First-principles data

When orthorhombic BaTiSb2 (Cmcm) is calculated with PBEsol, the volume is 29.9 Å³ per atom.